Simulation summary

r²SCAN molecular dynamics run on SiGe (space group F-43m, #216), recoiling Si atom, 144-atom simulation box at 0 K, 4 bonded Ge neighbours, impulse along [1 1 0.17] at 28° to the direction towards one of them, Si atom 3.9 Å forward along the recoil axis and 0.5 Å off it (remark: not checked against measurements; may depend on the cell's size, as an interstitial ended nearer an image of its vacancy) finished: minimum recoil energy to leave any persistent lattice defect = 21.6 eV, threshold displacement energy for Frenkel pair formation (not necessarily involving the struck atom) = 37.4 eV
r²SCAN molecular dynamics run on Si (space group Fd-3m), recoiling Si atom, bonded to 4 Si, 144-atom cell at 0 K, kicked along [-0.04 -0.73 1], 35° from pointing at a bonded neighbour, on a line that passes 0.6 Å from the Si atom 3.8 Å ahead (remark: not checked against measurements; may be too low, as the damage wasn't relaxed) finished: minimum recoil energy to leave any persistent lattice defect = 26.0 eV, threshold displacement energy for Frenkel pair formation (not necessarily involving the struck atom) = 26.0 eV
r²SCAN molecular dynamics run on HfO2, recoiling O atom, monoclinic baddeleyite structure, axes a < b < c, β = 99°, bonded to 3 Hf, 192-atom cell at 0 K, kicked about 3° off the line of one of its bonds, away from that neighbour, 33° from pointing at a bonded neighbour, 112° from the c axis, on a line that passes 1.0 Å from the O atom 2.3 Å ahead (remark: this method missed its lab check in oxides) finished: minimum recoil energy to leave any persistent lattice defect = 28.4 eV, threshold displacement energy for Frenkel pair formation (not necessarily involving the struck atom) = 28.4 eV
r²SCAN molecular dynamics run on SiC (space group F-43m, #216), recoiling C atom, PKA bonded to 4 Si, 184-atom supercell, T = 0 K, recoil about 3° off [111] and 68° from the direction to a bonded neighbor, impact parameter 1.6 Å with the Si atom 3.2 Å ahead (remark: not checked against measurements) finished: minimum recoil energy to leave any persistent lattice defect = 19.7 eV, threshold displacement energy for Frenkel pair formation (not necessarily involving the struck atom) = 21.6 eV
r²SCAN molecular dynamics run on Si3N4, recoiling Si atom, β-Si3N4 lattice, 182 atoms, T = 0 K, primary knock-on atom with 4 bonds to N, launched along [-0.23 -0.31 0.54 1] at 41° to the vector to a bonded neighbour, aimed to miss the N atom 3.8 Å ahead by 0.8 Å (remark: not checked against measurements) finished: minimum recoil energy to leave any persistent lattice defect = 53.8 eV, threshold displacement energy for Frenkel pair formation (not necessarily involving the struck atom) = 53.8 eV
r²SCAN molecular dynamics run on GaAs (space group F-43m), recoiling As atom, bonded to 4 Ga, 144-atom cell at 0 K, kicked along [0.17 -1 0.01], 48° from pointing at a bonded neighbour, on a line that passes 1.6 Å from the Ga atom 4.4 Å ahead (remark: not checked against measurements) finished: minimum recoil energy to leave any persistent lattice defect = 15.0 eV, threshold displacement energy for Frenkel pair formation (not necessarily involving the struck atom) = 15.0 eV
r²SCAN molecular dynamics run on AlN (space group P6_3mc, #186), recoiling N atom, wurtzite, PKA bonded to 4 Al, 192-atom supercell at 0 K, recoil direction [0.45 -1 0.55 0.56], 32° from the direction to a bonded neighbor, impact parameter 1.0 Å with the Al atom 1.6 Å ahead (remark: not checked against measurements) finished: minimum recoil energy to leave any persistent lattice defect = 21.6 eV, threshold displacement energy for Frenkel pair formation (not necessarily involving the struck atom) = 21.6 eV